Simulation summary

- Ba3SrGe2Se8 (space group #6): r2SCAN+D3(BJ)-ATM calculated E_gap 1.94 eV
- Na2LiBi (space group #194), at the lattice parameters of Na2LiSb: hybrid DFT (HSE06) calculated E_gap 0.60 eV
- Pb4S2SeTe (space group #99): hybrid DFT (HSE06) calculated E_gap 0.79 eV
- CdHgZn2Se4 (space group #111), +3% [110]/[001] shear strain: DD-r2SCANH calculated E_gap 1.49 eV
- Ba2YAu5S6 (space group #12): DD-r2SCANH calculated E_gap 1.51 eV
- 2H-zinc monoselenide, biaxially strained by -1% in the (11-20) plane: hybrid DFT (HSE06) calculated E_gap 2.51 eV [experimental value: unstrained ZnSe (wurtzite, P63mc): band gap = 2.83 eV]
- Sr2ZnO2Br2 (space group #12), biaxially strained by -0.5% in the (100) plane: B3LYP+SOC calculated E_gap 5.48 eV
- LaMn2O6 (space group #162): PBEsol+DMFT calculated E_gap 0.00 eV
- LiO8 (space group C2), -1.6% biaxial strain in the (001) plane: HSEsol calculated E_gap 0.00 eV
- MgZnO2 (space group P4/mmm), +1.5% uniaxial strain along [110]: optB88-vdW calculated E_gap 1.60 eV [experimental value: Mg0.5Zn0.5O (alloy): band gap = 4.5 eV (film, metastable solid solution)]
- BiScO3 (space group R3c): Hartree-Fock (remark: doubtful) calculated E_gap 11.90 eV
- T2-MgAl2C2 (space group P-3m1): DFT (LDA) calculated E_gap 1.73 eV